First-principles data

Q: What does DFT (r2SCAN) give for manganese substituting for germanium in tetragonal GeSe$_{2}$ (I-42d) (substitution level 1/16)?
A: The net spin moment of the cell is 3 μB and the largest spin moment on one atom is 3.485 μB.

Task: estimate the MVS result for nitrogen substituting for sulfur (site 2 of 4) in monoclinic SrB$_{2}$S$_{4}$ (Cc) (substitution level 1/24).
Answer: net spin moment of the cell 1.011 μB and largest spin moment on one atom 0.503 μB

Task: estimate the r²SCAN+rVV10 result for Zn substituting for Ga (6-fold site) in Ca2Ga2O5 (Ima2) (1 in 8) (remark: doubtful: the moment doesn't fit the electron count, so bands are partly filled on this k-mesh).
Answer: net spin moment of the cell 0.778 μB and largest spin moment on one atom 0.122 μB

Task: estimate the rVV10 result for a neutral tellurium vacancy defect (site 2 of 3) in trigonal ordered W$_{0.5}$Mo$_{0.5}$S$_{1.25}$Te$_{0.75}$ (P3m1) (48 atoms per supercell) (remark: doubtful).
Answer: net spin moment of the cell 0.123 μB and largest spin moment on one atom 0.037 μB

Task: estimate the DFT (r2SCAN) result for zinc substituting for silicon (site 1 of 2) in α-Si$_{3}$N$_{4}$ (substitution level 1/12).
Answer: net spin moment of the cell 2 μB and largest spin moment on one atom 0.399 μB

Task: estimate the vdW-DF-cx result for arsenic substituting for sulfur (site 1 of 4) in monoclinic ordered Cd$_{0.5}$Hg$_{0.5}$S$_{0.5}$Se$_{0.5}$ (Cm) (substitution level 1/8) (remark: doubtful).
Answer: net spin moment of the cell 0.401 μB and largest spin moment on one atom 0.148 μB

Task: estimate the hybrid DFT (HSE06) result for a neutral antimony interstitial in hexagonal Al$_{3}$AsSb$_{2}$ (P6$_{3}$mc) (48 atoms per supercell) (remark: doubtful).
Answer: net spin moment of the cell 0.000 μB and largest spin moment on one atom 0.000 μB

Q: What does DFT (LDA) give for magnesium substituting for sodium (site 3 of 3) in rhombohedral Na$_{3}$InCl$_{6}$ (R3) (substitution level 1/9)?
A: The net spin moment of the cell is 0.904 μB and the largest spin moment on one atom is 0.240 μB.

Q: What does BEEF-vdW give for zirconium substituting for tungsten in wolframite-type ZnWO$_{4}$ (substitution level 1/8)?
A: The net spin moment of the cell is 1.999 μB and the largest spin moment on one atom is 0.268 μB.

Task: estimate the DFT-PBEsol result for cobalt substituting for niobium in triclinic Nb$_{2}$O$_{5}$ (P-1) (substitution level 1/8) (remark: doubtful: it relaxed to a cell whose proportions differ from the given one's by over 8%).
Answer: net spin moment of the cell 4 μB and largest spin moment on one atom 2.064 μB

Q: What does WC give for silicon substituting for oxygen in tetragonal CdIn$_{2}$O$_{4}$ (I4$_{1}$/amd) (substitution level 1/16) (remark: doubtful: the moment doesn't fit the electron count, so bands are partly filled on this k-mesh)?
A: The net spin moment of the cell is 0.556 μB and the largest spin moment on one atom is 0.109 μB.

Task: estimate the DFT-PBEsol result for arsenic substituting for oxygen in reidite (ZrSiO$_{4}$) (substitution level 1/16).
Answer: net spin moment of the cell 1 μB and largest spin moment on one atom 0.288 μB

Task: estimate the DFT (LDA) result for manganese substituting for chromium in cubic CrAl (Fd-3m) (substitution level 1/16) (remark: doubtful: the moment doesn't fit the electron count, so bands are partly filled on this k-mesh).
Answer: net spin moment of the cell 0.527 μB and largest spin moment on one atom 1.588 μB

Task: estimate the rVV10 result for O substituting for F (site 6 of 6) in ZnAs2F12 (P-1) (1 in 36).
Answer: net spin moment of the cell 1 μB and largest spin moment on one atom 0.778 μB

Task: estimate the LAK result for a neutral fluorine interstitial defect in tetragonal Hf$_{2}$ZrGeO$_{8}$ (I-42m) (24 atoms per supercell).
Answer: net spin moment of the cell 1 μB and largest spin moment on one atom 0.213 μB

Q: What does hybrid DFT (HSE06) give for Ga substituting for Zn (site 2 of 2) in CdHgZnTe3 (P3m1) (1 in 8) (remark: doubtful)?
A: The net spin moment of the cell is 0.000 μB and the largest spin moment on one atom is 0.000 μB.

Q: What does SOGGA give for V substituting for Si in monoclinic Cu2SiS3 (Cc) (1 in 6)?
A: The net spin moment of the cell is 0.997 μB and the largest spin moment on one atom is 1.139 μB.

Q: What does DFT (r2SCAN) give for a neutral boron vacancy defect in monoclinic GaAlBN$_{3}$ (Cc) (36 atoms per supercell) (remark: doubtful: the cell, or its vacuum, may be too small for this result)?
A: The net spin moment of the cell is 1 μB and the largest spin moment on one atom is 0.389 μB.

Q: What does optPBE-vdW give for a neutral tantalum vacancy defect in tetragonal Ti$_{3}$TaCoAl$_{5}$ (P4mm) (40 atoms per supercell) (remark: doubtful)?
A: The net spin moment of the cell is 0.536 μB.

Task: estimate the DFT (LDA) result for selenium substituting for chlorine (site 2 of 2) in triclinic InClBr$_{2}$ (P1) (substitution level 1/8).
Answer: net spin moment of the cell 1 μB and largest spin moment on one atom 0.889 μB

Q: What does DFT-PBEsol give for a neutral Mn interstitial in Mn3WO6 (R-3) (40-atom cell) (remark: not the ground state; doubtful: the cell isn't fully relaxed)?
A: The net spin moment of the cell is 61 μB and the largest spin moment on one atom is 4.102 μB.

Task: estimate the r²SCAN+D3(BJ) result for antimony substituting for sulfur (site 1 of 3) in trigonal ordered In$_{0.625}$Ga$_{0.375}$Se$_{0.625}$S$_{0.375}$ (P3m1) (substitution level 1/9).
Answer: net spin moment of the cell 1 μB and largest spin moment on one atom 0.238 μB

Q: What does DFT (LDA) give for gallium substituting for zinc (site 1 of 2) in orthorhombic Sn$_{3}$ZnO$_{4}$ (Amm2) (substitution level 1/4)?
A: The net spin moment of the cell is 0.926 μB and the largest spin moment on one atom is 0.399 μB.

Q: What does r²SCAN+D3(BJ)-ATM give for vanadium substituting for calcium in titanite-type CaGe$_{2}$O$_{5}$ (C2/c) (substitution level 1/4)?
A: The net spin moment of the cell is 3 μB and the largest spin moment on one atom is 2.371 μB.

Q: What does BEEF-vdW give for Bi substituting for Se (next to 3 Cu and 1 Mn) in Cu6MnWSe8 (P-4m2) (1 in 16)?
A: The net spin moment of the cell is 5.001 μB and the largest spin moment on one atom is 3.137 μB.

Task: estimate the DFT (LDA) result for a neutral F vacancy (site 3 of 4) in KSb4F13 (I-4) (36-atom cell).
Answer: net spin moment of the cell 1 μB and largest spin moment on one atom 0.888 μB

Task: estimate the HISS result for V substituting for Zr in a sheet of Hf2ZrS4Se2 (1 in 4).
Answer: net spin moment of the cell 1 μB

Task: estimate the SCAN result for platinum substituting for vanadium in orthorhombic Mg$_{3}$V$_{2}$O$_{8}$ (Cmce) (substitution level 1/4).
Answer: net spin moment of the cell 1 μB and largest spin moment on one atom 0.423 μB

Q: What does TASK give for lead substituting for aluminum (site 2 of 2) in defect chalcopyrite ZnAl$_{2}$Te$_{4}$ (substitution level 1/10)?
A: The net spin moment of the cell is 0.978 μB and the largest spin moment on one atom is 0.127 μB.

Task: estimate the LDA+U result for bismuth substituting for silicon in monoclinic SiWO$_{5}$ (C2/c) (substitution level 1/4) (remark: doubtful: the moment doesn't fit the electron count, so bands are partly filled on this k-mesh).
Answer: net spin moment of the cell 0.851 μB and largest spin moment on one atom 0.136 μB

Task: estimate the WC result for strontium substituting for potassium (site 1 of 2) in rhombohedral K$_{2}$TlAsCl$_{6}$ (R3) (substitution level 1/6).
Answer: net spin moment of the cell 1 μB and largest spin moment on one atom 0.355 μB

Task: estimate the PBEsol+D3 result for a neutral lattice vacancy (site 3 of 4) in M-carbon (C) (C2/m) (32 atoms per supercell).
Answer: net spin moment of the cell 2 μB and largest spin moment on one atom 0.508 μB